DFT results

Task: estimate the rev-vdW-DF2 result for PH adsorbed on the Al/Ir-terminated IrAl(110) surface.
Answer: nearest-neighbour P_ads–Ir_surf distance 2.40 angstrom, nearest-neighbour P_ads–Al_surf distance 2.57 angstrom, nearest-neighbour H_ads–Al_surf distance 2.00 angstrom and P–H bond distance in the adsorbate 1.49 angstrom